First-principles data

Compound	System	Theory	Remark	Result
an O dangling bond (backed by two Al) with F in place of the O near the interface of amorphous Al2O3 on monolayer WSe2	1.3 Å into the amorphous Al2O3 from interface 1	HSE06+D3(BJ)	one site in one model	total spin moment in charge state 0 0.00 μ_B; nearest-neighbor distance of the F atom, to Al, charge state 0 1.828 Å; IAO atomic charge of F for the defect in charge state 0 -0.50 e
(V_O + 2H) defect near the interface of SiO2 with the GaN(1-100) substrate	0.7 angstroms inside the SiO2 (amorphous) from interface 1	HSE06	one site in one model	total spin moment in charge state +1 1 μ_B; maximum on-site spin moment from Hirshfeld partitioning, on Ga, charge state +1 0.35 μ_B
B on Si's site with added H near the interface of pseudomorphic Si0.75Ge0.25 on Si(001)	0.7 Å into the Si from interface 1	HSE06	one site in one model; the passivant doesn't stay bonded at the defect	total spin moment in charge state -1 1 μ_B; maximum on-site spin moment from Hirshfeld partitioning, on H, charge state -1 0.16 μ_B
interstitial C near the interface of nitrided SiO2 on the polar faces of 4H-SiC	5.4 Å into the 4H-SiC from interface 2, the C face, (000-1), of 4H-SiC against nitrided SiO2, bonded to 1 C + 2 Si at charge +2, bonded to 4 Si at charge -2	HSE06	one site in one model	total spin moment in charge state +2 0.00 μ_B; closest-neighbor bond length of the C atom, to another C, charge state +2 1.252 Å; IAO atomic charge of C for the defect in charge state +2 -0.29 e
Co substituting for B in free-standing single-layer h-BN	-	HSE06	may be a broken-symmetry spin state; such sites, shapes and spins missed their lab check	net magnetic moment from spin at q = +1 1 μ_B
C on O's site with added H near the interface of amorphous SiO2 on amorphous InGaZnO4	2.5 Å into the amorphous InGaZnO4 from interface 2	HSE06	one site in one model	total spin moment in charge state +3 0.00 μ_B
an O vacancy with added F near the interface of HfO2/SiO2 on Si(001)	0.1 Å into the amorphous SiO2 from interface 1, the upper (001) face of Si against SiO2	HSE06	one site in one model	total spin moment in charge state -1 0.00 μ_B; nearest-neighbor distance of the F atom, to Si, charge state -1 1.729 Å; IAO atomic charge of F for the defect in charge state -1 -0.60 e
one O atom on free-standing monolayer 1H-WSe2 with two Se vacancies, one in each face and as close as they can be	at the transition state for passing through	rev-vdW-DF2 on r2SCAN+rVV10 geometries	bonds of the sheet break open	magnetic moment from the integrated net spin density 2 μ_B
Li_i near the SiO2/Si3N4 interface	3.2 Å into the amorphous SiO2 from interface 2, bonded to 3 O at charge +1	HSE06	one site in one model	total spin moment in charge state +1 0.00 μ_B; nearest-neighbor distance of the Li atom, to O, charge state +1 1.977 Å; IAO atomic charge of Li for the defect in charge state +1 0.83 e
O vacancy in the interfacial region of orthorhombic HfO2(100) on amorphous SiO2	2-coordinated site (all Si) in amorphous SiO2, 4.6 Å away from interface 2	HSE06	one site in one model	total spin moment in charge state +2 0.00 μ_B; minimum Si–Si distance across the vacancy (q = +2) 5.24 Å
O vacancy with 2 La in place of Hf and Zr beside it near the interface of orthorhombic Hf0.5Zr0.5O2(100) on amorphous Al2O3	0.0 angstroms inside the Al2O3 (amorphous) from interface 1	HSE06	one site in one model	total spin moment in charge state -1 1 μ_B; maximum on-site spin moment from Hirshfeld partitioning, on La, charge state -1 0.21 μ_B
V_O near the amorphous-Al2O3/ZnO(11-20) interface	d_int = 0.6 Å in ZnO (interface #2), 1NN shell: 1 Al, 3 Zn	HSE06	one site in one model	total spin moment in charge state +2 0.00 μ_B; minimum Zn–Zn distance across the vacancy (q = +2) 3.53 Å
one Se atom on free-standing monolayer h-BN with a four-atom hole (one N and its three neighbours)	at its deepest site	rev-vdW-DF2 on r2SCAN+rVV10 geometries	bonds of the sheet break open	magnetic moment from the integrated net spin density 2 μ_B; largest antiparallel atomic moment, magnitude in the PAW sphere 0.16 μ_B; largest absolute atomic moment inside the PAW augmentation sphere 0.46 μ_B
oxygen interstitial close to the amorphous Al2O3/amorphous InGa3Zn2O8 interface	d = 0.2 Å from interface 1 (a-Al2O3 side), Ga_1O_1 neighbour shell at q = +1, Ga_2Zn_1 at q = -2	HSE06	one site in one model; its depth differs with its charge	total spin moment in charge state -2 0.00 μ_B; nearest-neighbor distance of the O atom, to Ga, charge state -2 1.843 Å; IAO atomic charge of O for the defect in charge state -2 -0.93 e
N_O defect near the interface between amorphous Al2O3 and the amorphous InGaZnO4 beneath it	a-InGaZnO4 side, 2.7 Å from interface 2, local coordination 1 Ga + 2 In + 1 Zn	HSE06	one site in one model	total spin moment in charge state +1 0.00 μ_B; nearest-neighbor distance of the N atom, to O, charge state +1 1.440 Å; IAO atomic charge of N for the defect in charge state +1 -0.52 e
nitrogen interstitial close to the amorphous HfO2/amorphous InGaZn4O7 interface	0.6 Å into the amorphous HfO2 from interface 2, bonded to 3 O at charge +5, bonded to 1 Hf + 1 In + 1 O + 1 Zn at charge -1	HSE06	one site in one model; its depth differs with its charge	total spin moment in charge state +5 0.00 μ_B; nearest-neighbor distance of the N atom, to O, charge state +5 1.219 Å; IAO atomic charge of N for the defect in charge state +5 0.79 e
interstitial hydrogen near the interface between Si4O5N2 and Si(001)	Δz = 1.3 Å into Si from interface 1, 1 N bonded in the +1 state, 1 Si in the -1 state	HSE06	one site in one model; its depth differs with its charge	total spin moment in charge state +1 0.00 μ_B; nearest-neighbor distance of the H atom, to N, charge state +1 1.034 Å; IAO atomic charge of H for the defect in charge state +1 0.33 e
O vacancy with 2 N in place of 2 O beside it near the interface of Al2O3 on Si(001)	depth 0.2 Å into a-Al2O3 above interface 1, the upper Si(001) face	HSE06	one site in one model; its rebonding leaves an atom further out short of a bond	total spin moment in charge state +2 0.00 μ_B
Si vacancy near the SiO2/Si0.75Ge0.25(001) interface (Si0.75Ge0.25 strained to Si)	d_int = 5.0 Å in Si0.75Ge0.25 (interface #1), 1NN shell: 1 Ge, 3 Si	HSE06	one site in one model	total spin moment in charge state 0 0.00 μ_B; minimum Si–Si distance across the vacancy (q = 0) 2.55 Å
vanadium on Mo's site in free-standing monolayer MoSi2N4	-	HSE06	such sites, shapes and spins missed their lab check	net magnetic moment from spin at q = +1 0.0 μ_B; shortest V–N bond length, charge state +1 2.02 Å; net magnetic moment from spin at q = 0 1 μ_B; shortest V–N bond length, charge state 0 2.04 Å; QB(V) at q = 0 1.76 e; net magnetic moment from spin at q = -1 0.0 μ_B
W on Ga's site with added H near the interface of amorphous SiO2 on β-Ga2O3(-201)	2.6 Å into the β-Ga2O3 from interface 1	HSE06	one site in one model	total spin moment in charge state +3 1 μ_B; maximum on-site spin moment from Hirshfeld partitioning, on W, charge state +3 0.77 μ_B
H interstitial (H_i) near the interface, o-Hf0.5Zr0.5O2(100) on a-SiO2	host a-SiO2, depth from interface 1: 1.8 Å, bonded neighbors: 1 O at q = +1, 1 Si at q = -1	HSE06	one site in one model	total spin moment in charge state +1 0.00 μ_B; nearest-neighbor distance of the H atom, to O, charge state +1 0.973 Å; IAO atomic charge of H for the defect in charge state +1 0.41 e
an O vacancy with added 2 H near the interface of amorphous Al2O3 on amorphous SiO2	5.2 Å into the amorphous Al2O3 from interface 1	HSE06	one site in one model; the passivant doesn't stay bonded at the defect	total spin moment in charge state +3 1 μ_B; maximum on-site spin moment from Hirshfeld partitioning, on Al, charge state +3 0.29 μ_B
N_O defect near the interface between amorphous HfO2 and the amorphous InGa3Zn2O8 beneath it	2.3 Å from interface 1 in a-InGa3Zn2O8, coordinated by 2 Ga and 1 In	HSE06	one site in one model	total spin moment in charge state 0 1 μ_B; nearest-neighbor distance of the N atom, to Ga, charge state 0 1.872 Å; IAO atomic charge of N for the defect in charge state 0 -0.81 e; maximum on-site spin moment from Hirshfeld partitioning, on N, charge state 0 0.77 μ_B